Computed values

According to DFT-PBEsol, ZrSi2O6 in C222 (remark: doubtful) has a directional harmonic mean hole mass ⟨1/mh*⟩⁻¹ of 1.905 m₀. At the DFT-PBE level, Y2Al3BN6 in Cm (remark: doubtful) shows a directional harmonic mean hole mass ⟨1/mh*⟩⁻¹ of 3.642 m₀. According to DFT-PBEsol, La2YLuO6 in P3m1 (-3% biaxial strain in the (0001) plane, other dimensions held) (remark: doubtful) has a directional harmonic mean hole mass ⟨1/mh*⟩⁻¹ of 1.458 m₀ and a strain-induced change in total energy of 33.39 meV atom⁻¹. At the MS2 level, BaPbTi2O6 in Pmm2 (remark: doubtful) shows a directional harmonic mean hole mass ⟨1/mh*⟩⁻¹ of 0.885 m₀. According to DFT-PBE, alpha-Cs3Sb2Cl9 in P321 (-1.5% biaxial strain in the (11-20) plane) has a directional harmonic mean hole mass ⟨1/mh*⟩⁻¹ of 0.931 m₀, a strain-induced change in total energy of 1.087 meV atom⁻¹ and a mean in-plane normal stress in the tension-positive convention of -0.268 GPa. At the mBJ level, BaSrZr2O6 in Amm2 (remark: doubtful) shows a directional harmonic mean hole mass ⟨1/mh*⟩⁻¹ of 1.592 m₀. According to DFT-PBEsol, LaYAl2O6 in R32 (-3% biaxial strain in the (10-10) plane, other dimensions held) (remark: doubtful: the cells may differ in a second way, such as a distortion that only some of them made, so their differences needn't come from the stated change) has a directional harmonic mean hole mass ⟨1/mh*⟩⁻¹ of 0.959 m₀ and a strain-induced change in total energy of 30.47 meV atom⁻¹. According to GFN1-xTB (tight binding), lonsdaleite (C) in P63/mmc (at 4 GPa) has a directional harmonic mean hole mass ⟨1/mh*⟩⁻¹ of 0.547 m₀. In the lab, C (diamond, Fd-3m) shows a hole mass of 1.1 m_e (single crystal, effective mass from Hall data, natural p-type, Hall measurements).